DFT results

In2B4N3P3 (C222, no. 21) / r2SCAN meta-GGA / density of states N(E) averaged over approximately E_F ± 0.4 eV 0.139 states/eV per atom
PtSnZr2Se8 (P3m1, no. 156), +2% equibiaxial strain in (0001) / rVV10 / density of states N(E) averaged over approximately E_F ± 0.4 eV 0.209 states/eV per atom / energy relative to the unstrained structure 7.584 meV atom⁻¹ / mean in-plane stress σ_∥ (positive = tensile) 2.333 GPa
Zn3MnO4 (P-43m, no. 215) / DFT-LDA / density of states N(E) averaged over approximately E_F ± 0.4 eV 0.333 states/eV per atom / spin polarization P close to the Fermi level 96.13 % / highest spin magnetic moment among all atomic sites 4.210 Bohr magnetons / ΔE_mix vs. F-43m ZnO and F-43m MnO -6.157 meV atom⁻¹
Ti2IrAl2 (P-1) / r2SCAN meta-GGA / density of states N(E) averaged over approximately E_F ± 0.4 eV 0.700 states/eV per atom / highest zone-center phonon frequency of the computed cell 378.8 1/cm
SnMoO4 (I41md) / optB86b-vdW (remark: not the ground state) / density of states N(E) averaged over approximately E_F ± 0.4 eV 0.267 states/eV per atom / spin polarization P close to the Fermi level 39.52 % / highest spin magnetic moment among all atomic sites 1.692 Bohr magnetons
Fe4LaCa3C4 (I4mm, no. 107), -1% equibiaxial strain in (100) / r2SCAN meta-GGA / density of states N(E) averaged over approximately E_F ± 0.4 eV 0.727 states/eV per atom / energy relative to the unstrained structure 1.988 meV atom⁻¹ / mean in-plane stress σ_∥ (positive = tensile) -1.879 GPa
ordered TiMo0.5W0.5Ge2Si2 (C222, no. 21) / optPBE-vdW / density of states N(E) averaged over approximately E_F ± 0.4 eV 0.397 states/eV per atom
NbSi5C4Ge2 (P3m1, no. 156) / DFT (PBEsol) / density of states N(E) averaged over approximately E_F ± 0.4 eV 0.310 states/eV per atom